Simulation summary

r²SCAN gives Au₈In₃Ge₂ (space group C2/m, no. 12) a states at Fermi level with spin-orbit coupling of 0.29 per eV per atom. r²SCAN gives Sc₂MgAu₃ (space group P3̄m1, no. 164) a states at Fermi level with spin-orbit coupling of 0.48 per eV per atom. r²SCAN gives Ba₃Bi₂ScO₉ (space group P3̄m1, no. 164) a states at Fermi level with spin-orbit coupling of 0.14 per eV per atom. r²SCAN predicts that TbAu2Al2 (space group P4/nmm) has a states at Fermi level with spin-orbit coupling of 0.40 per eV per atom.